Simulation summary

At the r²SCAN level, cubic Mo6AlSi in Pm-3, No. 200 shows a shear modulus of 138 GPa and a Young's modulus of 351 GPa.

According to r²SCAN, orthorhombic Y4Pt9Al24 in Amm2, No. 38 has a magnetic moment of 0.00 μB per atom.